When Rb2NaTa3O9 in P-3m1 is calculated with optB86b-vdW (remark: doubtful), the hole mass (harmonic mean over directions) is 1.502 m_e.